First-principles data

amorphous InGaZnO4, O atom (bonded to 1 Ga and 2 Zn at 1.87 to 2.07 Å), quenched, defect-free, sample ID 5 / HSE06 on r2SCAN geometries (remark: such values missed their lab check; a learned potential made the glass) / quadrupole coupling C_Q of ¹⁷O -4.57 MHz